Calculated properties

Calculations on Al on Si's site next to Al on Si's site in 4H-SiC (space group P63mc) (in its lowest form at each charge) with DFT (r2SCAN) (remark: the spin is unsure; not checked against measurements) yield a relaxation volume (charge 0) of 7.1 Å³, a slope of the formation energy with tensile biaxial strain in the (001) plane (charge 0) of -114 meV/%, a slope of the formation energy with tensile strain under uniaxial stress along [100] (charge 0, minimum over orientations) of -52 meV/% and a slope of the formation energy with tensile strain under uniaxial stress along [100] (charge 0, maximum over orientations) of -32 meV/%.

Calculations on the Ta_i defect in cubic BAs (at the lowest point of the migration energy curve) with DFT (r2SCAN) (remark: a rival form or path lies close; not checked against measurements) yield a relaxation volume (charge 0) of 23.6 Å³.

With DFT (r2SCAN), we obtain for the Nb_In defect in zinc blende InP (ground-state structure at each charge state q) a relaxation volume (charge 0) of -3.7 Å³, a slope of the formation energy with tensile biaxial strain in the (001) plane (charge 0) of 14 meV/% and a slope of the formation energy with tensile strain under uniaxial stress along [110] (charge 0) of 7 meV/%.

Calculations on the (V_Nb + Sn_Nb) complex in Nb (space group Im-3m) (at the lowest point of the migration energy curve) with DFT-PBEsol (remark: a rival form or path lies close; this method missed its lab check) yield a relaxation volume of -5.1 Å³.

Calculations on the (N_O + Mg_Al) complex in alpha-Al2O3 (space group R-3c) (ground-state structure at each charge state q) with DFT (r2SCAN) (remark: not checked against measurements) yield a relaxation volume (charge +1, Fermi level at the valence band top) of 8.5 Å³ and a relaxation volume (charge +1, Fermi level at the conduction band bottom) of 16.5 Å³.

Calculations on the (Y_Hf + N_O) complex in hafnon (HfSiO4) (ground-state structure at each charge state q) with hybrid DFT (HSE06) (remark: the pair may not be bound; not checked against measurements) yield a relaxation volume (charge -1, Fermi level at the valence band top) of 11.6 Å³ and a relaxation volume (charge -1, Fermi level at the conduction band bottom) of 7.7 Å³.

Calculations on the (Si_Ge + N_Ge) complex in diamond-cubic Ge (ground-state structure at each charge state q) with hybrid DFT (HSE06) yield a relaxation volume (charge -1, Fermi level at the valence band top) of -24.8 Å³, a relaxation volume (charge -1, Fermi level at the conduction band bottom) of -33.0 Å³, a slope of the formation energy with tensile biaxial strain in the (001) plane (charge -1, Fermi level at the valence band top, minimum over orientations) of 128 meV/%, a slope of the formation energy with tensile biaxial strain in the (001) plane (charge -1, Fermi level at the valence band top, maximum over orientations) of 154 meV/%, a slope of the formation energy with tensile strain under uniaxial stress along [110] (charge -1, Fermi level at the valence band top, minimum over orientations) of -9 meV/% and a slope of the formation energy with tensile strain under uniaxial stress along [110] (charge -1, Fermi level at the valence band top, maximum over orientations) of 143 meV/%.

With DFT (r2SCAN), we obtain for the (Ta_Hf + Ga_Hf) complex in HfZrO4 (space group Pc) (ordered alloy, lowest-energy configuration for each charge state) (remark: not checked against measurements) a relaxation volume (charge -2, Fermi level at the valence band top) of 4.4 Å³, a relaxation volume (charge -2, Fermi level at the conduction band bottom) of 0.2 Å³, a slope of the formation energy with tensile biaxial strain in the (001) plane (charge -2, Fermi level at the valence band top) of -187 meV/% and a slope of the formation energy with tensile strain under uniaxial stress along [100] (charge -2, Fermi level at the valence band top) of -88 meV/%.